Calculated properties

formula, symmetry, system, functional, remark, result
diamond cubic elemental silicon, Fd3̄m, "Ga–Sn defect pair (Ga_Si–Sn_Si), charge 0, spin 1/2, about C3v symmetry, nucleus: Si with 3 Si at 2.34 to 2.36 Å and 1 Ga at 2.36 Å, 3.94 Å from the atom with the most spin, mean of 3 alike", HSE06, probably depends on the cell's size; the isotropic part lacks core polarization, principal ²⁹Si hyperfine value (smallest in size) 4.15 MHz; principal ²⁹Si hyperfine value (middle in size) 4.67 MHz; principal ²⁹Si hyperfine value (largest in size) -5.58 MHz
oxygen vacancy in amorphous In–Ga–Zn–O (In:Ga:Zn = 3:1:1), -, "EF = E_CBM, μ = ½E(O₂)", HSE06, "a learned potential made the glass; not checked against measurements; some of its traps are shallow in r2SCAN, and may ionise in a larger cell", standard deviation over sites of the formation energy (charge 0) 0.43 eV
oxygen vacancy (V_O) close to the interface between amorphous Al₂O₃ and amorphous SiO₂, -, "4.4 Å from interface 1 in a-Al₂O₃, coordinated by 3 Al", HSE06, one site in one model; the glass itself may hold the carrier; this method missed its lab check, transition level above valence band of amorphous Al2O3 (0/-2) 5.33 eV; transition level below conduction band of amorphous Al2O3 (0/-2) 0.10 eV; transition level above valence band of amorphous SiO2 (0/-2) 5.85 eV; transition level below conduction band of amorphous SiO2 (0/-2) 1.62 eV
OH-terminated amorphous Al₂O₃ (7.2 OH nm⁻²), -, "reaction O-H* + SiMe2(NMe2)2 → O-SiMe2(NMe2)* + HNMe2 (SiMe2(NMe2)2 = bis(dimethylamino)dimethylsilane), slab cell with a surface area of 1.11 nm²", r²SCAN+rVV10, not checked against measurements; one patch of a glass that a learned potential made; the slab has a lower form, reaction energy (from the separated reactants to the separated products) -1.11 eV
carbon-doped oxide (SiCOH) with two CH3 for every three Si (amorphous Si₂₇C₁₈O₄₅H₅₄ model), -, "reaction Si-O + HCl → Si-Cl + H-O of one molecule with one Si-O bond, attack at the Si of one SiO3C1 unit, 1.63 Å bond picked for low saddle-point energy, leaving O shared by 2 Si with a bridging angle of 140°", r²SCAN on r²SCAN+rVV10 geometries, "barely checked against measurements; the glass is a bond-switching model; probably about 0.2 eV too low, to judge by coupled cluster on molecules", transition-state energy (relative to the free gas and the empty glass) 1.04 eV; activation barrier (from the molecule's lowest state beside the bond) 1.21 eV
gaseous RhCl(OH)⁺, -, "triplet, cation of: chloro(hydroxo)rhodium", ωB97X-D3(BJ), -, zero-point energy 0.400 eV
tetragonal-phase HfO₂ with space group P42/nmc, -, "εxx = εyy = 0% referred to the polar phase's (111) plane, this phase's own lowest-energy orientation", LDA, not checked against measurements, calculated band gap 4.48 eV
amorphous oxide with a metal composition of In:Ga:Zn = 1:1:2, -, "O atom (bonded to 1 In and 3 Zn at 1.92 to 2.29 Å) (the higher in coupling of 2 such), melt-quench model no. 6, without defects", r2SCAN, such values missed their lab check; a learned potential made the glass, quadrupole coupling C_Q of ¹⁷O 3.33 MHz; field-gradient asymmetry η 0.46
hydroxylated (1̄11) face of monoclinic-phase ZrO₂ bearing 4.5 bridging OH groups per square nanometer, -, "surface Zr atom (bonded to 6 O, and to F of the adsorbate; 1.4 Å below the adsorbate-free surface's top heavy atom; one of 2 alike) beside reacted F2 (split into 2 × F (on Zr)), surface coverage 0.75 nm⁻²", HSE06 ΔSCF on r²SCAN+rVV10 geometries, "its lab check passed, but had no case like this; other products may be lower; less sure for a transition metal in a compound", core-level Zr 3d5/2 binding-energy shift (relative to the substrate's own line) 0.21 eV
low-density a-InGaZnO₄ (ρ = 5.53 g/cm³), -, "O atom (bonded to 2 In and 1 Zn at 1.93 to 2.06 Å), melt-quench model no. 6, without defects", HSE06 on r²SCAN geometries, such values missed their lab check; a learned potential made the glass, quadrupole coupling C_Q of ¹⁷O 5.62 MHz
tantalum impurity at the CSL Σ9 (221)[11̄0] symmetric tilt boundary in fcc copper, -, "on a Cu site at a distance of 1.6 Å from the grain boundary plane, 1 solute atom per 0.77 nm² of boundary", r2SCAN, this method missed its lab check, segregation energy from a substitutional site in bulk Cu (negative if bound) -0.21 eV
"wurtzite GaN with Sc on 41.7% of the cation sites, with the dopants filling adjacent basal planes in turn", -, "stress-free, Ga28Sc20N48 cell, lowest unconstrained path found for polarization reversal in 48 formula units", r²SCAN+rVV10, not checked against measurements, switching barrier 72.8 meV per formula unit